Simulation summary

crystal & space group & system & functional & remark & result \\
\hline
bare anatase TiO2(101) & - & ordered monolayer of the phosphonic acid C12H24F3O3P (R-PO(OH)2 → RPO3H* + H*, R = 12,12,12-trifluorododecyl, H* on a surface anion), 3.45 molecules per nm², 2 per cell & optB88-vdW on rev-vdW-DF2 geometries & this kind of calculation missed its lab check; such changes were mostly too negative & work function shift ΔΦ on coating (vacuum-level step, excluding band bending) -0.01 eV \\
SiO2 on Si0.75Ge0.25(110) strained to Si & - & Si dangling bond (backed by three Si, a centre of the Pb family) near the interface, 0.9 Å into the Si0.75Ge0.25 from interface 1, total charge 0, reaction: Si-H + HF → Si-F + H2 & RPBE & one path at one site in one model; not checked against measurements & forward activation energy 1.57 eV; ETS − EFS 2.04 eV; reaction energy, ΔE -0.47 eV \\
N2(ads) on (Al,Co)-terminated CoAl(110) with Al(CH3)(ads) already present at 5.5 nm⁻² & - & 0.91 nm² cell & RPBE//rev-vdW-DF2 & the same calculation in rev-vdW-DF2 missed its lab check on clean surfaces & adsorption energy E_ads (negative = bound) -0.35 eV; coverage-induced change in adsorption energy from the clean surface (positive if weaker) 0.15 eV \\
W (tungsten) & Im-3m & Sn solute atom at the (110) surface, unreconstructed, with the step along [1-11], on the vicinal (5 4 -1) surface with terraces 11.6 Å wide, one Sn per 8.2 Å of step, relative to Sn in place of a top-layer W atom in the terrace's middle & RPBE on rescaled PBEsol geometries & not checked against measurements; the guest largely left this site as it relaxed & relative energy of the solute on a first-layer W lattice site at the base of the step 1.39 eV \\
amorphous Ga-Zn oxide (Ga:Zn = 1:2) & - & Zn atom (with a share of the trapped electrons; neighbours O at 1.99, 2.02 and 2.03 Å; nearest metal Zn at 2.61 Å; 1.51 Å from the defect) at an O vacancy (charge 0; the missing O was bonded to 4 Zn; nearest metals Zn at 1.5 Å, Zn at 1.6 Å, Zn at 1.9 Å, Zn at 2.2 Å and Zn at 3.1 Å) & r2SCAN meta-GGA & not checked against measurements; a learned potential made the glass; with the core hole its sign may differ & initial-state ΔBE(Zn 1s) vs. the Zn mean in the defect-free film 1.02 eV; ΔEB(Zn 1s, initial state) with respect to the same site in the defect-free cell 0.98 eV \\
C-doped AlAs (F-43m, 6.25% of Al sites substituted, 1.4×10²¹ cm⁻³) & - & periodic array of neutral dopants, at the undoped r2SCAN lattice, no spin-orbit coupling & LAK on r²SCAN geometries & not checked against measurements & magnetic moment per impurity atom 0.93 Bohr magnetons; C local moment 0.12 Bohr magnetons; magnetic moment on the atoms neighboring C 0.19 Bohr magnetons \\
amorphous Al2O3 with 7.2 OH per nm² & - & etch step *Al + *OH + HF(g) → *Al-F + H2O(g) (HF turning OH into H2O), 1.11 nm² cell & RPBE//r²SCAN+rVV10 & not checked against measurements; a barrierless path may exist; one patch of a glass that a learned potential made; other bonds change too; the surface is metastable, as it has a lower form & activation energy from the adsorbed state 0.46 eV; TS energy relative to separated reactants -0.16 eV; reverse barrier height referenced to the adsorbed products -0.11 eV \\
monoclinic HfO2 (-111) surface after fluorination (18.3 × 10¹⁴ F atoms/cm²) & - & F atom (bonded to C, and to Hf of the surface) of intact adsorbed hexafluorobutadiene, coverage 0.76 per nm² & r²SCAN+rVV10 & the surface is metastable, as it has a lower form & F–C bond length 1.39 Å; interatomic distance of the F-Hf bond (adsorbate to substrate) 2.71 Å; height above the topmost non-hydrogen atom of the adsorbate-free surface 0.4 Å \\
adsorbed SiI3N(CH3)2 splitting into adsorbed N(CH3)2 and SiI3 on tetragonal MoSi2(110) with Mo/Si termination & - & - & RPBE//rev-vdW-DF2 & not checked against measurements & surface reaction energy ΔE, each adsorbate in its own cell -0.31 eV \\
Ge (germanium) & - & V_Ge-F_i, at the measured lattice, charge -3, atom: Ge with 1 F at 1.79 Å and 3 Ge at 2.42 to 2.43 Å, 1.8 Å from the defect & r2SCAN meta-GGA & - & ground-state Bader charge of Ge 0.51 e; change in Ge Bader charge relative to the perfect crystal 0.51 e \\
ordered In0.25Al0.75P & P-43m & point defect Ba_Al, an ordered alloy & HSE06 hybrid DFT & a further charge may be stable; not checked against measurements & most positive stable charge state 2 e; lowest thermodynamically stable charge state -1 e \\
adsorbed CH2CC on Hf/N-terminated HfN(100) & - & - & rev-vdW-DF2 & - & adsorbate net charge from Bader charge analysis -1.20 e; work function shift on adsorption at 1 adsorbate per 1.03 nm² 0.57 eV; largest harmonic frequency of the adsorbed species 3014 cm-1 \\
a regular Si-O bond near the interface of monoclinic HfO2(001) on amorphous SiO2 & - & 0.6 Å into the amorphous SiO2 from interface 1, total charge 0, reaction: Si-O + a free H atom → Si• + H-O & HISS & one path at one site in one model; the bonds that change differ from those named; not checked against measurements & reaction energy, ΔE 0.22 eV \\
amorphous Si2N2O with 1.7 NH2, 3.4 OH and 3.4 NH per nm² & - & N atom (bonded to 2 C and Hf; accepting an H bond from N; one of 4 alike) of intact adsorbed Hf(NMe2)4, coverage 0.85 per nm² & HSE06 ΔSCF on r²SCAN+rVV10 geometries & not checked against measurements; one small patch, and a learned potential made the glass; the surface is metastable, as it has a lower form & ΔEB(N 1s) vs. N bonded to 2 C and 1 Hf in Hf(NMe2)4(g) -0.44 eV \\
amorphous In-Ga-Zn oxide (In:Ga:Zn = 1:1:2) & - & In atom (bonded to 6 O; 2.88 Å from the defect) at interstitial H (charge +1; as a hydroxyl; nearest metals Ga at 2.4 Å, Zn at 2.5 Å, Ga at 2.7 Å, Zn at 2.8 Å and In at 2.9 Å) & HSE06 on r²SCAN geometries & such values missed their lab check, which had only other elements; a learned potential made the glass; the sign means little, as η is near 1 & ¹¹⁵In C_Q -228 MHz \\
2H-MoS2 (space group P63/mmc) with V replacing 3.12% of the Mo atoms (5.8×10²⁰ cm⁻³) & - & bulk layered crystal, periodic array of neutral dopants, at the undoped r2SCAN+rVV10 lattice, no spin-orbit coupling & HSE06 on r²SCAN+rVV10 geometries & this method missed its lab check & calculated change in Eg on adding as many holes to the undoped host in jellium -0.048 eV; hole optical effective mass (undoped host, same hole concentration, jellium background) 0.764 m0; bare plasma energy of the undoped host with the same number of holes in jellium 1.02 eV \\